First-principles data

Formula; Space group; System; Method; Electronic DOS in a window of about ±0.4 eV centered on the Fermi energy [states/eV per atom]
Ti₃Pd₅; P4/mmm, no. 123; substitutional cadmium impurity at the palladium site (Cd_Pd) (next to 5 Pd and 5 Ti), doped with 5% cadmium; mTASK; 0.583